Simulation summary

PbO (Amm2, No. 38) by evGW@r2SCAN → calculated band gap 2.18 eV; vs experimental value: PbO (α-PbO litharge, tetragonal, P4/nmm): band gap 1.92 eV
MnScGe (I4/mmm, No. 139) by HISS → calculated band gap 0.00 eV